Simulation summary

Calculations on trigonal chromium niobium vanadium nitride Cr3NbV2N6 (P3m1, no. 156) with PET-OMat-S (machine-learned potential) yield a bulk modulus B0 of 268 GPa.

Calculations on monoclinic magnesium molybdenum oxide Mg2MoO4 (C2/c, no. 15) with PET-OMat-S+D3(BJ) (machine-learned potential) yield a bulk modulus B0 of 44 GPa.

With MACE-MPA-0 (machine-learned potential), we obtain for Ta8Cr (I4/mmm) a bulk modulus B0 of 210 GPa.

With DFT-HSE06, we obtain for tetragonal lanthanum palladium tin silicide La2Pd4Sn3Si (P-4m2, no. 115) a bulk modulus B0 of 104 GPa.

Calculations on Mg2Co2Ge (P4/mbm) with SevenNet-l3i5 (machine-learned potential) yield a bulk modulus B0 of 92 GPa.

Calculations on trigonal Al3AsP2 (P3m1, no. 156) with GFN1-xTB (tight binding) yield a bulk modulus B0 of 69 GPa.

Calculations on HfTiCo2Ge4 (P4mm) with DFT-r2SCAN yield a bulk modulus B0 of 140 GPa.

With PET-OMat-S (machine-learned potential), we obtain for orthorhombic RuAg6Pd2 intermetallic (Immm, no. 71) a bulk modulus B0 of 116 GPa.